DFT results

CuAg3Si2Se6 [P1] was studied in DFT-HSE06, where its calculated band gap equals 1.6 eV.
V2TiO5 [Cmcm] (on the lattice of Al2TiO5) was studied in DFT-PBEsol, where its density of states within about 0.4 eV of the Fermi level equals 0.650 states/eV per atom, its spin polarisation near the Fermi level equals 75.01 % and its largest spin moment on one atom equals 1.352 μB.
WO3 [P-421m] (-2.25% biaxial strain in the (100) plane, other dimensions held) was studied in r2SCAN+rVV10, where its mean in-plane stress, positive in tension equals 1.937 GPa.
Within BEEF-vdW, ZnGaAsS [R3m] (on the lattice of CdGaAsS) (remark: doubtful: the gap is so narrow that the bands may be crossed or inverted) is found to have a calculated smallest direct gap of 0.059 eV.
NbZr2C [Cmcm] (+1% biaxial strain in the (010) plane) was studied in DFT-PBEsol, where its lattice constant a equals 3.168 Å, its lattice constant b equals 10.83 Å, its lattice constant c equals 7.652 Å, its density equals 7.269 g/cm³, its mean distance to the nearest neighbour equals 2.350 Å and its shortest distance from C to its first shell of neighbours equals 2.202 Å.
NbWMo2 [F-43m] was studied in DFT-r2SCAN, where its calculated band gap equals 0.0 eV.
TlCdInBr6 [P312] was studied in DFT-HSE06, where its volume equals 36 Å³ per atom.
Within DFT (LDA), ordered Si0.5Ge1.5N2O [P1] (remark: doubtful: it includes the strain energy of another functional's geometry) is found to have a formation energy of -1.0 eV per atom.
Within DFT-PBEsol, Ge5C3 [Cm] (+2% (001) biaxial strain) is found to have a volume of 15 Å³ per atom.
SrO4Cl2 [Ccce] was studied in r2SCAN+rVV10, where its calculated band gap equals 2.7 eV.
Within MS1, KAlO2 [I-42d] is found to have a formation energy of -2.7 eV per atom. Experimentally, KAlO2 (Pbca) has a formation enthalpy of -1141 kJ/mol (298 K).
MgGa2SiSb4 [I-42m] was studied in DFT-r2SCAN (remark: doubtful), where its static dielectric constant equals 15.
Within optB88-vdW, ZrSn2Se4Te2 [P3m1] is found to have a density of states within about 0.2 eV of the Fermi level of 0.208 states/eV per atom.
Ba2CuPtGe6 [Amm2] was studied in rev-vdW-DF2, where its volume equals 23 Å³ per atom.
BaCuP [P6_3/mmc] was studied in DFT-PBEsol, where its formation energy equals -0.8 eV per atom.
Within DFT-PBEsol, MoIrSi [Imma] (remark: without LO-TO splitting) is found to have a highest zone-center phonon of 409 cm⁻¹.
Within evGW@r2SCAN, CsScS2 [C2/c] is found to have a calculated band gap of 5.6 eV.
ZrTaNb [I4mm] (on the lattice of TiTaNb) was studied in DFT-PBEsol, where its calculated band gap equals 0.0 eV.
Within MS2, Sn4Ge3PbSi2 [R3m] is found to have a density of states within about 0.4 eV of the Fermi level of 0.112 states/eV per atom.
Mg2Zn2SnWO8 [C2/m] was studied in HSE12 (remark: doubtful), where its calculated smallest direct gap equals 1.745 eV.
Cd3SnS3Se [R3m] was studied in AM05, where its density of states within about 0.2 eV of the Fermi level equals 0.101 states/eV per atom.
Hf2TiNbN4 [P2/m] was studied in DFT-PBEsol (remark: without LO-TO splitting), where its highest zone-center phonon equals 576 cm⁻¹.
Within DFT-HSE06, rhombohedral Al4C3 is found to have a calculated band gap of 2.2 eV. In the lab, it shows a band gap of 2.0 eV (approximate value).
AlSiP [R3m] (+0.75% (11-20) biaxial strain) was studied in vdW-DF-cx, where its calculated band gap equals 1.0 eV.